| Formula | Space group | Case | Method | Result |
|---|---|---|---|---|
| MoCo3 | Pm-3m | with the lattice vectors of NbCo3 | DFT (PBE) | net magnetic moment 0.16 μB/atom |
| GeBi4Te7 | P-3m1 | -1.5% uniaxial strain along [1-100] | GFN1-xTB (tight binding) | energy relative to the unstrained cell 0.680 meV/atom; uniaxial stress, positive in tension -0.519 GPa |
| FePtPdNi | Pmmm | - | DFT (PBEsol) | mean Fermi velocity 3.264 10⁵ m/s; spin polarisation near the Fermi level -54.04 %; largest spin moment on one atom 3.198 μB |
| Cu3Mn3PSb2 | P3m1 | - | DFT (PBEsol) | density 6.982 g/cm³; mean distance to the nearest neighbour 2.465 Å; lattice constant a 4.138 Å; lattice constant c 10.10 Å; mean distance from the P site to its 4 nearest neighbours 2.454 Å |
| ordered Sn0.125Ge0.125Si0.75 | Cm | (010)-plane biaxial strain: -0.8% | DFT (PBE) | longest distance from Ge to its first shell of neighbours 2.432 Å; strain normal to the (010) plane 0.405 % |
| GaAl3S6 | R3 | -0.8% biaxial strain in the (0001) plane | RPBE | calculated smallest direct gap 2.182 eV |
| α-LiAlO2 | - | uniaxially strained by -1% along [0001] | DFT (PBE) | static dielectric constant 12.0 |
| KN3 | P4/mmm | with the lattice vectors of RbN3 | r2SCAN meta-GGA | mean electron effective mass 0.74 m_e |
| SnZrO3 | Pm-3m | input space group Pmmm, No. 47 | RPBE | formation energy -2.18 eV/atom |
| zinc-blende ZnS | - | - | DFT (PBE) | energy relative to the P63mc (form 1) structure -0.77 meV/atom |
| Al3P2As | P3m1 | -0.8% biaxial strain in the (0001) plane | GW (G0W0@LDA) | calculated smallest direct gap 2.983 eV |
| Sr3Ru2SnO9 | P4/mmm | (110)-plane biaxial strain: -1% | MACE-MPA-0 (machine-learned potential) | energy relative to the unstrained cell 2.154 meV/atom; mean in-plane stress, positive in tension -2.665 GPa |